Q: What does r2SCAN+rVV10 give for Mo(CO)6 on clean Rh(111) (molecular adsorbate, areal density 1.01 nm⁻²) (remark: at best metastable, as a reacted form is lower in r2SCAN+rVV10)?
A: The shortest nonbonded O···Rh distance between adsorbate O and surface Rh is 2.82 Å.